First-principles data

Crystal; Case; Method; Remark; Lower bound of log10 of the TiN(100)-to-SiO2 uptake-rate ratio at 150 °C; Lower bound of log10 of the TiN(100)-to-SiO2 uptake-rate ratio at 250 °C; Lower bound of log10 of the TiN(100)-to-SiO2 uptake-rate ratio at 350 °C; Upper limit of lg(R_TiN(100)/R_SiO2) at T = 150 °C; Upper limit of lg(R_TiN(100)/R_SiO2) at T = 250 °C; Upper limit of lg(R_TiN(100)/R_SiO2) at T = 350 °C
pristine TiN(100) against an amorphous SiO2 surface carrying 4.1 OH groups per nm²; "initial uptake of RuO4 after the inhibitor pyrrole (100 Pa; a full layer wherever it stays), 10 Pa precursor partial pressure"; transition-state theory on rev-vdW-DF2//r2SCAN+rVV10 (no better than guessing on published processes); "this method missed its lab check on sticking probabilities; first steps on ideal surfaces, not a film's selectivity; one patch of a glass that a learned potential made; the limits are for a further step that takes 1 s or no time; the slab has a lower form; this approach missed its lab check on selectivity; uptake on SiO2 is rough; uptake on TiN(100) may be too high"; 12.2; 10.7; 9.6; 24.7; 23.1; 21.9